NaNdO2 (space group #141); r²SCAN; E_f -2.87 eV atom⁻¹
Ca3SbBO3 (space group #194); r²SCAN; E_f -2.60 eV atom⁻¹
Zr4ON3 (space group Cmmm); r²SCAN; E_f -2.11 eV atom⁻¹
hcp cadmium; r²SCAN; E_f 0.00 eV atom⁻¹; vs experiment: Cd (α): formation enthalpy = -0.14 kcal/mol (298 K, relative to gamma Cd)
NaSr2IO6 (space group #14); r²SCAN; E_f -1.99 eV atom⁻¹
LiDyO2 (space group #62); r²SCAN; E_f -3.20 eV atom⁻¹
Ti5P3 (space group #193); r²SCAN; E_f -1.21 eV atom⁻¹
hexagonal GST; r2SCAN+rVV10; E_f -0.09 eV atom⁻¹; vs experiment: formation enthalpy = -0.1107 eV/atom (layered tetradymite-like, 298 K, silver-saturated, extrapolated from 455-505 K, EMF of galvanic cells)
Bi4V2O11 (space group #2); r²SCAN; E_f -1.88 eV atom⁻¹
Ba(AsF6)2 (space group P1); r2SCAN+rVV10; E_f -2.77 eV atom⁻¹
Bi4Ru6O19 (space group #1); r²SCAN; E_f -1.14 eV atom⁻¹
Sr3MgSb2O9 (space group P-3m1); r²SCAN; E_f -2.54 eV atom⁻¹
Sr6P3N (space group #148); r2SCAN+rVV10; E_f -1.12 eV atom⁻¹
MgVO(AsO4) (space group #19); r²SCAN; E_f -2.14 eV atom⁻¹
SrCoTeO6 (space group C2); r2SCAN+U; E_f -1.71 eV atom⁻¹
Sr2AlO4 (space group #139); r²SCAN; E_f -2.91 eV atom⁻¹
α-sodium monouranate; r²SCAN; E_f -2.82 eV atom⁻¹; vs experiment: formation enthalpy = -452.5 kcal/mol (α, 298 K)
BiAl2Se4 (space group #126); r2SCAN+rVV10; E_f -0.85 eV atom⁻¹
Ca11(CN2)2N6 (space group #136); r²SCAN; E_f -0.99 eV atom⁻¹
SrTaO3 (space group Pnma); r²SCAN; E_f -3.12 eV atom⁻¹
HfNF (space group #14); r²SCAN; E_f -2.85 eV atom⁻¹
TbCoC (space group #131); r²SCAN; E_f -0.38 eV atom⁻¹
Mn3(AsO4)2 (space group P21/c); r2SCAN+U; E_f -1.82 eV atom⁻¹; vs experiment: Mn3(AsO4)2 (phase not stated): formation enthalpy = -2366.3 kJ/mol (single crystal, 298.15 K)
Ba3Ti2O6 (space group #139); r²SCAN; E_f -3.09 eV atom⁻¹